Calculated properties

* Ga6InAl5O18 in P1: HSEsol photon energy at which the absorption coefficient reaches 10 μm⁻¹ 5.804 eV, power reflection coefficient at 589 nm 6.153 %, real refractive index (589 nm) 1.660, Im(ñ) at 589 nm 0.000, real refractive index (193 nm) 1.891, Im(ñ) at 193 nm 0.237
* Al5GaN5P in R3: r²SCAN photon energy at which the absorption coefficient reaches 10 μm⁻¹ 4.339 eV, power reflection coefficient at 589 nm 17.07 %, real refractive index (589 nm) 2.408, Im(ñ) at 589 nm 0.000, real refractive index (193 nm) 3.025, Im(ñ) at 193 nm 1.140
* M'-YTaO4 in P2/c: evGW@r²SCAN photon energy at which the absorption coefficient reaches 10 μm⁻¹ 7.205 eV, power reflection coefficient at 589 nm 10.91 %, real refractive index (589 nm) 1.987, Im(ñ) at 589 nm 0.000, real refractive index (193 nm) 2.396, Im(ñ) at 193 nm 0.000
* Ag2LiKI4 in I222: PBE0 photon energy at which the absorption coefficient reaches 10 μm⁻¹ 4.593 eV, power reflection coefficient at 589 nm 10.68 %, real refractive index (589 nm) 1.971, Im(ñ) at 589 nm 0.000, real refractive index (193 nm) 2.252, Im(ñ) at 193 nm 0.645
* CdMg2S2Se in Cmc2_1: PBEsol photon energy at which the absorption coefficient reaches 10 μm⁻¹ 3.559 eV, power reflection coefficient at 589 nm 18.96 %, real refractive index (589 nm) 2.543, Im(ñ) at 589 nm 0.001, real refractive index (193 nm) 2.150, Im(ñ) at 193 nm 1.605
* tin sesquioxide in R-3: HSE06 photon energy at which the absorption coefficient reaches 10 μm⁻¹ 3.717 eV, power reflection coefficient at 589 nm 13.52 %, real refractive index (589 nm) 2.163, Im(ñ) at 589 nm 0.000, real refractive index (193 nm) 1.775, Im(ñ) at 193 nm 0.810
* SrGe2O5 in P-1: evGW0@r²SCAN photon energy at which the absorption coefficient reaches 10 μm⁻¹ 6.127 eV, power reflection coefficient at 589 nm 8.919 %, real refractive index (589 nm) 1.852, Im(ñ) at 589 nm 0.000, real refractive index (193 nm) 2.176, Im(ñ) at 193 nm 0.201
* Cd8S6TeSe in Pm: PBEsol photon energy at which the absorption coefficient reaches 10 μm⁻¹ 2.481 eV, power reflection coefficient at 589 nm 23.28 %, real refractive index (589 nm) 2.821, Im(ñ) at 589 nm 0.327, real refractive index (193 nm) 1.921, Im(ñ) at 193 nm 1.731
* Cd2TiO4 in P4322: r²SCAN photon energy at which the absorption coefficient reaches 10 μm⁻¹ 3.269 eV, power reflection coefficient at 589 nm 16.91 %, real refractive index (589 nm) 2.397, Im(ñ) at 589 nm 0.000, real refractive index (193 nm) 2.001, Im(ñ) at 193 nm 0.939
* Ga5Sc3N8 in I-4m2: r²SCAN photon energy at which the absorption coefficient reaches 10 μm⁻¹ 3.884 eV, power reflection coefficient at 589 nm 19.53 %, real refractive index (589 nm) 2.583, Im(ñ) at 589 nm 0.000, real refractive index (193 nm) 2.336, Im(ñ) at 193 nm 1.992
* Zn2Mg2CdO5 in C2: N12 photon energy at which the absorption coefficient reaches 10 μm⁻¹ 3.010 eV, power reflection coefficient at 589 nm 13.53 %, real refractive index (589 nm) 2.126, Im(ñ) at 589 nm 0.251, real refractive index (193 nm) 2.009, Im(ñ) at 193 nm 0.530
* lonsdaleite germanium: mBJ photon energy at which the absorption coefficient reaches 10 μm⁻¹ 2.075 eV, power reflection coefficient at 589 nm 41.52 %, real refractive index (589 nm) 4.564, Im(ñ) at 589 nm 0.511, real refractive index (193 nm) 0.932, Im(ñ) at 193 nm 2.619; vs experiment: Ge (Fd-3m): refractive index 3.98 (298 K, low-frequency limit)
* Au2Tl2Th2SeS5 in Amm2: PBE0 photon energy at which the absorption coefficient reaches 10 μm⁻¹ 3.604 eV, power reflection coefficient at 589 nm 24.09 %, real refractive index (589 nm) 2.928, Im(ñ) at 589 nm 0.000, real refractive index (193 nm) 2.406, Im(ñ) at 193 nm 2.138
* SnSiS2Te2 in P21: LAK photon energy at which the absorption coefficient reaches 10 μm⁻¹ 2.185 eV, power reflection coefficient at 589 nm 27.83 %, real refractive index (589 nm) 3.191, Im(ñ) at 589 nm 0.347, real refractive index (193 nm) 2.169, Im(ñ) at 193 nm 1.779
* AlRaSiH in P3m1: HSE06 photon energy at which the absorption coefficient reaches 10 μm⁻¹ 1.796 eV, power reflection coefficient at 589 nm 38.06 %, real refractive index (589 nm) 4.135, Im(ñ) at 589 nm 0.578, real refractive index (193 nm) 1.097, Im(ñ) at 193 nm 2.086
* Mg3SnSTe2Se in Cm: MN15 photon energy at which the absorption coefficient reaches 10 μm⁻¹ 3.588 eV, power reflection coefficient at 589 nm 23.77 %, real refractive index (589 nm) 2.903, Im(ñ) at 589 nm 0.000, real refractive index (193 nm) 2.391, Im(ñ) at 193 nm 2.455
* BeCd4MgS3Te3 in Cm: PBEsol photon energy at which the absorption coefficient reaches 10 μm⁻¹ 2.695 eV, power reflection coefficient at 589 nm 25.72 %, real refractive index (589 nm) 3.040, Im(ñ) at 589 nm 0.220, real refractive index (193 nm) 1.725, Im(ñ) at 193 nm 2.178
* BeGeP2 in Fdd2: TASK photon energy at which the absorption coefficient reaches 10 μm⁻¹ 3.297 eV, power reflection coefficient at 589 nm 27.26 %, real refractive index (589 nm) 3.185, Im(ñ) at 589 nm 0.001, real refractive index (193 nm) 2.322, Im(ñ) at 193 nm 3.049
* 2H-silicon carbide: optB88-vdW photon energy at which the absorption coefficient reaches 10 μm⁻¹ 4.925 eV, power reflection coefficient at 589 nm 21.81 %, real refractive index (589 nm) 2.752, Im(ñ) at 589 nm 0.000, real refractive index (193 nm) 3.866, Im(ñ) at 193 nm 2.250; vs experiment: refractive index 2.6686 (2H, at 500 nm)
* Sr3Al3SiGeNbO14 in P3: r²SCAN photon energy at which the absorption coefficient reaches 10 μm⁻¹ 4.529 eV, power reflection coefficient at 589 nm 8.821 %, real refractive index (589 nm) 1.845, Im(ñ) at 589 nm 0.000, real refractive index (193 nm) 1.952, Im(ñ) at 193 nm 0.487
* ytterbium oxyselenide in P-3m1: r²SCAN photon energy at which the absorption coefficient reaches 10 μm⁻¹ 4.459 eV, power reflection coefficient at 589 nm 16.46 %, real refractive index (589 nm) 2.365, Im(ñ) at 589 nm 0.000, real refractive index (193 nm) 3.073, Im(ñ) at 193 nm 1.185
* NbTl2RbSe4 in I-42m: RS-DDH photon energy at which the absorption coefficient reaches 10 μm⁻¹ 3.208 eV, power reflection coefficient at 589 nm 21.24 %, real refractive index (589 nm) 2.709, Im(ñ) at 589 nm 0.000, real refractive index (193 nm) 1.625, Im(ñ) at 193 nm 1.919
* AgNCO in P2_1/m: M11 photon energy at which the absorption coefficient reaches 10 μm⁻¹ 8.967 eV, power reflection coefficient at 589 nm 6.849 %, real refractive index (589 nm) 1.709, Im(ñ) at 589 nm 0.000, real refractive index (193 nm) 1.879, Im(ñ) at 193 nm 0.000
* AuTlThS3 in Cmcm: r²SCAN photon energy at which the absorption coefficient reaches 10 μm⁻¹ 2.620 eV, power reflection coefficient at 589 nm 28.72 %, real refractive index (589 nm) 3.309, Im(ñ) at 589 nm 0.022, real refractive index (193 nm) 1.853, Im(ñ) at 193 nm 1.522
* kononovite (MgNaSO4F), neutral S vacancy, calculated in a cell of 32 atoms: r²SCAN photon energy at which the absorption coefficient reaches 10 μm⁻¹ 2.555 eV, power reflection coefficient at 589 nm 11.75 %, real refractive index (589 nm) 2.028, Im(ñ) at 589 nm 0.154, real refractive index (193 nm) 1.452, Im(ñ) at 193 nm 0.027
* Ga2BaB2O7 in R32: mTASK photon energy at which the absorption coefficient reaches 10 μm⁻¹ 7.816 eV, power reflection coefficient at 589 nm 3.878 %, real refractive index (589 nm) 1.490, Im(ñ) at 589 nm 0.000, real refractive index (193 nm) 1.635, Im(ñ) at 193 nm 0.000
* Cd2Zn3MgS4Se2 in P1: r²SCAN photon energy at which the absorption coefficient reaches 10 μm⁻¹ 3.730 eV, power reflection coefficient at 589 nm 19.16 %, real refractive index (589 nm) 2.557, Im(ñ) at 589 nm 0.003, real refractive index (193 nm) 2.480, Im(ñ) at 193 nm 1.532
* Al6AsP5 in R3: r²SCAN photon energy at which the absorption coefficient reaches 10 μm⁻¹ 3.664 eV, power reflection coefficient at 589 nm 25.45 %, real refractive index (589 nm) 3.036, Im(ñ) at 589 nm 0.000, Im(ñ) at 193 nm 3.001
* Zn4BeTe5 in Cm: HSE06 photon energy at which the absorption coefficient reaches 10 μm⁻¹ 3.270 eV, power reflection coefficient at 589 nm 23.71 %, real refractive index (589 nm) 2.898, Im(ñ) at 589 nm 0.000, real refractive index (193 nm) 1.833, Im(ñ) at 193 nm 2.455
* SrBaGeS4 in P2_1/m: M11 photon energy at which the absorption coefficient reaches 10 μm⁻¹ 8.610 eV, power reflection coefficient at 589 nm 8.937 %, real refractive index (589 nm) 1.853, Im(ñ) at 589 nm 0.000, real refractive index (193 nm) 2.076, Im(ñ) at 193 nm 0.000
* Ti2Cd2Tl3CsO8 in P-4: HSE06 photon energy at which the absorption coefficient reaches 10 μm⁻¹ 3.853 eV, power reflection coefficient at 589 nm 12.26 %, real refractive index (589 nm) 2.078, Im(ñ) at 589 nm 0.000, real refractive index (193 nm) 2.317, Im(ñ) at 193 nm 0.891
* Lu4Y3LaO12 in Pm: HSEsol photon energy at which the absorption coefficient reaches 10 μm⁻¹ 6.535 eV, power reflection coefficient at 589 nm 11.99 %, real refractive index (589 nm) 2.059, Im(ñ) at 589 nm 0.000, real refractive index (193 nm) 2.796, Im(ñ) at 193 nm 0.034